1. silver copper bromide (AgCuBr2) (P3m1, trigonal), (11-20) facet, 4.2 Å film: LDA conduction band minimum below the vacuum level 3.71 eV
2. indium mononitride, film, in (110) orientation,, about 8 Å thick, with Sc for the outermost In: PBEsol conduction band minimum below the vacuum level 3.58 eV
3. GaAlAsSb (P3m1), (11-20) surface, 6.3 Å film: HSE06 conduction band minimum below the vacuum level 4.31 eV
4. BiSb3Se2Te4, two-dimensional crystal: PBE+D3(BJ) conduction band minimum below the vacuum level 4.41 eV
5. InBSb2 (P3m1), (11-20) surface, 4.0 Å film: PBEsol conduction band minimum below the vacuum level 4.31 eV
6. CaZrS3 (Pnma), (010) surface, 5.5 Å film: PBEsol conduction band minimum below the vacuum level 4.39 eV
7. MgSnCTe, (11-20) film, about 8 Å thick (on the ordered crystal's own axes), with Se for the outermost Te: revPBE+D3(BJ) conduction band minimum below the vacuum level 4.27 eV
8. zincblende aluminium nitride, (110) facet, 12.4 Å film: PBEsol conduction band minimum below the vacuum level 3.01 eV; vs experiment: AlN (wurtzite, P63mc): electron affinity 1.9 eV (298 K)
9. Ga2AlAs2Sb (P3m1), (11-20) surface, 6.2 Å film: PBEsol conduction band minimum below the vacuum level 4.90 eV
10. α-cristobalite germanium(IV) oxide, (001) facet, 12.6 Å film: LDA conduction band minimum below the vacuum level 6.15 eV
11. GeSiP2 (Cm), (010) surface, 3.5 Å film: BLYP conduction band minimum below the vacuum level 4.15 eV
12. CaGeN2 (I-42d), (110) surface, 3.8 Å film: PBEsol+D3(BJ) conduction band minimum below the vacuum level 2.74 eV
13. magnesium zinc bromide (MgZnBr4) (C2/m, monoclinic), two-dimensional crystal, 3 layers: HSE06@PBE conduction band minimum below the vacuum level 3.32 eV
14. ilmenite-type zinc metagermanate (R-3, rhombohedral), (11-20) facet, 7.6 Å film: LDA conduction band minimum below the vacuum level 5.84 eV
15. calcium aluminum silicide (CaAl2Si2) (P-3m1, trigonal), (11-20) facet, 8.3 Å film: PBEsol+D3 conduction band minimum below the vacuum level 3.57 eV
16. lanthanum lutetium oxide (La3LuO6) (P3m1, trigonal), (11-20) facet, 3.9 Å film: PBE conduction band minimum below the vacuum level 1.53 eV
17. Sr2PbO4-type dicadmium stannate, (010) facet, 5.0 Å film: LDA conduction band minimum below the vacuum level 5.08 eV
18. MgCdSTe (R3m, rhombohedral), (11-20) facet, 8.6 Å film: HSE06 conduction band minimum below the vacuum level 3.58 eV
19. InAlN2, (010) film, about 12 Å thick (on the ordered crystal's own axes), with Y for the outermost In: PBEsol conduction band minimum below the vacuum level 2.11 eV
20. Sr2OS (R-3m, rhombohedral), (11-20) facet, 5.9 Å film: PBE conduction band minimum below the vacuum level 2.36 eV
21. rhombohedral tetraaluminium tricarbide, (11-20) facet, 6.7 Å film: LDA conduction band minimum below the vacuum level 3.47 eV
22. orthorhombic lanthanum scandium oxide (Pnma, orthorhombic), (100) facet, 11.5 Å film: PBEsol conduction band minimum below the vacuum level 2.04 eV
23. Ga2Al3As4Sb (R3m, rhombohedral), (11-20) facet, 4.1 Å film: PBEsol conduction band minimum below the vacuum level 3.77 eV
24. Ag2Cu3Cl4Br (R3m), (11-20) surface, 5.9 Å film: LDA conduction band minimum below the vacuum level 4.52 eV
25. tungsten molybdenum telluride (WMoTe4) (Pmmn, orthorhombic), two-dimensional crystal, 2 layers: r²SCAN+rVV10 conduction band minimum below the vacuum level 3.87 eV
26. W2S3Se (P21/m, monoclinic), two-dimensional crystal, 1 layer: optB86b-vdW (remark: doubtful) conduction band minimum below the vacuum level 3.66 eV
27. GaAl2Sb2As (Imm2, orthorhombic), (100) facet, 10.7 Å film: r²SCAN+D3(BJ) conduction band minimum below the vacuum level 4.20 eV
28. rutile TiO2 (P42/mnm), (101) surface, 5.0 Å film: LDA conduction band minimum below the vacuum level 4.87 eV; vs experiment: TiO2 (rutile, P42/mnm): electron affinity 3.9 eV (approximate)
29. SnPt2S6 (P-31m), sheet, 1 layer: rVV10 conduction band minimum below the vacuum level 4.51 eV
30. Si2CGe (R3m, rhombohedral), (11-20) facet, 3.5 Å film: PBEsol conduction band minimum below the vacuum level 4.22 eV
31. CdGeI4 (Pm, monoclinic), two-dimensional crystal, 3 layers: LAK conduction band minimum below the vacuum level 3.64 eV
32. α-GeTe (R3m), (11-20) surface, 10.4 Å film: PBEsol conduction band minimum below the vacuum level 4.26 eV; vs experiment: GeTe (R3m): electron affinity 4.2 eV (2e+20 carriers per cm³, from Al-Al2O3-GeTe junction, tunnelling)